Simulation summary

According to r²SCAN, Ca2Ta2O7 (space group C2/m, monoclinic) (600 K) has a cubic forces at classical thermal displacements percent of harmonic of 21, a four phonon percent of heat carrying phonons scattering of 19 and a tunnelling percent of conductivity of 19.
According to r2SCAN+rVV10, AgGa5Se8 (space group P-42m, tetragonal) (300 K) has a cubic forces at classical thermal displacements percent of harmonic of 19, a four phonon percent of heat carrying phonons scattering of 15 and a tunnelling percent of conductivity of 5.
At the r2SCAN+U level, Mn3SiO4F2 (space group Pnma) (at 300 K) shows a cubic forces at classical thermal displacements percent of harmonic of 16, a four phonon percent of heat carrying phonons scattering of 8 and a tunnelling percent of conductivity of 17.
At the r²SCAN level, half-Heusler TiIrAs (600 K) shows a cubic forces at classical thermal displacements percent of harmonic of 19, a four phonon percent of heat carrying phonons scattering of 5 and a tunnelling percent of conductivity of 1.